Simulation summary

Fe4Co2IrPt (P4/mmm, no. 123) | r²SCAN | magnetic moment 2.25 μ_B/atom
Na3TiCl6 (sodium hexachlorotitanate(III)) (P21/c, no. 14) | r²SCAN | magnetic moment 0.10 μ_B/atom